formula & symmetry & functional & remark & formation energy [eV per atom] \\
\hline
HfRuSi & P-62m & r2SCAN & - & -1.00 \\
Sr3TiSiO7 & I4mm & r2SCAN+rVV10 & - & -3.29 \\
Co3Mn2Pd2Ni & P-4m2, No. 115 & r2SCAN & - & -0.08 \\
Ni3CuInBi & P-6m2 & RPA@r2SCAN & - & 0.09 \\
Rh4Ni & R-3m, No. 166 & PBEsol & - & 0.03 \\
Co2ZnSn4 & R-3m & PBEsol & - & -0.11 \\
Pd12Sn3Sb & Fmm2, No. 42 & PBEsol & - & -0.49 \\
ScRh5Sb & P4/mmm, No. 123 & MS-PBEl & doubtful: it includes the strain energy of another functional's geometry & -0.40 \\
CoNiIr & P3m1, No. 156 & r2SCAN-L & doubtful: it includes the strain energy of another functional's geometry & 0.08 \\
Ti3V2Co3 & Immm, No. 71 & r2SCAN & - & -0.30 \\
AlGa3Ge4O14 & P1, No. 1 & SevenNet-0 (machine-learned potential) & - & -1.90 \\
Pd3In2 & P-3m1, No. 164 & PBEsol & - & -0.37 \\
Os4Au5 & I4/mmm, No. 139 & HSE06 & - & 0.59 \\
Mg3Y4Co2 & P2/m & r2SCAN & - & -0.10 \\
Ga3PBi2 & P4/mmm, No. 123 & LDA & doubtful: it includes the strain energy of another functional's geometry & 0.14 \\
Ga3B3As4Sb2 & P3m1, No. 156 & SevenNet-l3i5 (machine-learned potential) & - & 0.10 \\
Ir3Ni4 & Imm2, No. 44 & HSE06 & doubtful: it includes the strain energy of another functional's geometry & -0.01 \\
ZrInAl2 & P4/mmm, No. 123 & PBEsol & - & -0.35 \\
Y2Ni3 & Cmce & SevenNet-0 (machine-learned potential) & - & -0.45 \\
SrPbH6 & R-3, No. 148 & r2SCAN & - & 0.16 \\
CaLaAl4 & F-43m, No. 216 & HSE06 & - & -0.43 \\
BaHfBi2O8 & C2/m, No. 12 & r2SCAN & - & -1.91 \\
Hf2Ti2NbN5 & R-3m, No. 166 & rev-vdW-DF2 & doubtful: it includes the strain energy of another functional's geometry & -1.89 \\
HfSiC2 & Pmc21, No. 26 & PET-MAD-S 1.6 (machine-learned potential) & - & -0.30 \\
GaBr2I & P63/mmc, No. 194 & r2SCAN & doubtful: it relaxed to a cell whose proportions differ from the given one's by over 8% & -0.40 \\
W2Co3PtNi2 & Pmm2, No. 25 & PBEsol & - & -0.05 \\
La3Ta2N5O2 & I4/mmm & PBEsol & - & -2.03 \\
Hf2FeSi & Pmmn & r2SCAN & - & -0.49 \\
MnCo5Al6 & Cmmm, No. 65 & r2SCAN & doubtful & -0.47 \\
Rb2InBiCl6 & R3, No. 146 & HSE06 & - & -1.45 \\
Co6Pd2FeNi & Amm2, No. 38 & PET-OMat-S (machine-learned potential) & - & 0.04 \\
Fe2Co & Cmcm, No. 63 & HSE06 & doubtful: it includes the strain energy of another functional's geometry & -0.20 \\